First-principles data

Formula & Case & Method & Remark & ΔBE(Al 2p3/2) vs. the substrate peak [eV] & Initial-state Al 2p3/2 chemical shift referenced to the substrate signal [eV] & Core-hole screening contribution to the Al 2p3/2 BE shift relative to the substrate signal [eV] \\
\hline
pristine α-Al$_2$O$_3$(0001) & surface Al atom (bonded to H and 3 O; 0.5 Å above the adsorbate-free surface's top heavy atom) beside reacted SiH3(NiPr2) (split into C6H16NSi (on Al and O) and H (on Al)), at a coverage of 0.73/nm² & r2SCAN ΔSCF on r2SCAN+rVV10 geometries & its lab check passed, but had no case like this; other products may be lower & -1.25 & -1.50 & 0.25 \\